Computed values

Compound, Symmetry, Theory, Bader partial charge averaged over Ba sites [e], Bader partial charge averaged over Ce sites [e], Bader partial charge averaged over Cr sites [e], Bader partial charge averaged over O sites [e]
monoclinic Ba3CeCr2O9, No. 5, r2SCAN+U, 1.58, 2.29, 2.06, -1.24